First-principles data

formula; space group; method; remark; formation energy [eV/atom]
Cr₃Al₄In₄; Cm; PBEsol; not the ground state; 0.2
NaInHfF6; P312; r2SCAN; -; -3.4
NbFe₃; Pm3̄m; MACE-MPA-0 (machine-learned potential); -; 0.0
Ru₂CoAl₃; P4/mmm; RPA@PBEsol; doubtful: it includes the strain energy of another functional's geometry; -0.6
Ta₆W₅Al; Immm; MACE-MPA-0 (machine-learned potential); -; -0.1
Ni₁₃CoIr₂; P4/mmm; MACE-MPA-0 (machine-learned potential); -; 0.1
Al₆AsN₅; P31m; LDA; doubtful: it includes the strain energy of another functional's geometry; -1.3
BaMgAuSi2; I-4m2; PBEsol; -; -0.5